DFT results

Formula  Case  Method  Remark  NQCC C_Q for ¹⁷O [MHz]
low-density a-InGaZnO₄ (ρ = 4.75 g/cm³)  O atom (bonded to 2 In and 2 Zn; 3.27 Å from the defect) at interstitial H (charge -1; as H on metal; nearest metals In at 1.9 Å, In at 1.9 Å, Ga at 3.2 Å, Ga at 3.2 Å and Zn at 3.3 Å)  HSE06 on r2SCAN geometries  such values missed their lab check; a learned potential made the glass; usually not the lowest form at this charge; includes a lasting rearrangement of the glass  4.43